Computed values

Ru2Y4Mg3 in P2/m, neutral Ru-on-Mg antisite (Ru_Mg) (10-fold site), 36-atom cell by TM → electronic DOS in a window of about ±0.4 eV centered on the Fermi energy 0.799 states/eV per atom
Pt8Ti in I4/mmm by HSE → electronic DOS in a window of about ±0.4 eV centered on the Fermi energy 0.675 states/eV per atom
B1 InSe by DFT-LDA → electronic DOS in a window of about ±0.4 eV centered on the Fermi energy 0.446 states/eV per atom
Ba4Mo2SO7 in C2/m by GGA-PBEsol → electronic DOS in a window of about ±0.4 eV centered on the Fermi energy 0.405 states/eV per atom, Voigt–Reuss–Hill shear modulus 47.20 GPa, modulus of elasticity (Hill average) 124.4 GPa, ω_max(Γ) of the simulation cell 618.3 cm-1, mixing enthalpy with respect to I4/mmm Ba2MoO4 and I4/mmm Ba2MoS4 123.2 meV/atom, Hill-averaged Poisson ratio 0.317
Ti2NiPd in Cmmm by HSE12 → electronic DOS in a window of about ±0.4 eV centered on the Fermi energy 0.768 states/eV per atom
RuTi2 in P4/mmm, Au-for-Ru substitution (Au_Ru), 1 in 8 by OFR2 → electronic DOS in a window of about ±0.4 eV centered on the Fermi energy 0.884 states/eV per atom
VZrS2Se2 in P-3m1, P-for-S substitution (P_S), 1 in 8 by r2SCAN+D3(BJ) (remark: doubtful: the cells may differ in a second way, such as a distortion that only some of them made, so their differences needn't come from the stated change) → electronic DOS in a window of about ±0.4 eV centered on the Fermi energy 0.392 states/eV per atom, spin polarization around the Fermi energy 38.46 %, net magnetic moment of the simulation cell (spin only) 4.114 μB, highest spin magnetic moment among all atomic sites 1.435 μB
BiAgPd6 in P4/mmm, neutral missing Bi atom (v_Bi), 32-atom cell by GGA-PBEsol → electronic DOS in a window of about ±0.4 eV centered on the Fermi energy 0.910 states/eV per atom
Pt5Y2Si2 in P4/mmm by r2SCAN-L → electronic DOS in a window of about ±0.4 eV centered on the Fermi energy 0.390 states/eV per atom
V4CP2N in P-3m1 by DFT-LDA → electronic DOS in a window of about ±0.4 eV centered on the Fermi energy 0.632 states/eV per atom
Zn6Au3La2 in P31m, neutral Au-on-Zn antisite (Au_Zn) (8-fold site), 33-atom cell by r²SCAN → electronic DOS in a window of about ±0.4 eV centered on the Fermi energy 0.545 states/eV per atom
ZrTiSe4 in C2/m, neutral Ti-on-Zr antisite, 36-atom cell by HSE06+D3(BJ) → electronic DOS in a window of about ±0.4 eV centered on the Fermi energy 0.058 states/eV per atom
InZr3B in Pm-3m, neutral missing B atom (v_B), 35-atom cell by HSE → electronic DOS in a window of about ±0.4 eV centered on the Fermi energy 0.552 states/eV per atom
IrCo3Ag3Cu in P-4m2 by SOGGA → electronic DOS in a window of about ±0.4 eV centered on the Fermi energy 1.053 states/eV per atom, spin polarization around the Fermi energy -63.18 %, highest spin magnetic moment among all atomic sites 1.807 μB
Cu3Ag in P4/mmm by r²SCAN → electronic DOS in a window of about ±0.4 eV centered on the Fermi energy 0.283 states/eV per atom
Al7Cu in Fm-3m, neutral missing Al atom (v_Al) (next to 10 Al and 2 Cu), 64-atom cell by r²SCAN → electronic DOS in a window of about ±0.4 eV centered on the Fermi energy 0.368 states/eV per atom